DFT results

crystal  symmetry  functional  avg. Im ε_inter for λ from 800 to 2500 nm
Zr4AlGe  I422  DFT-r2SCAN  34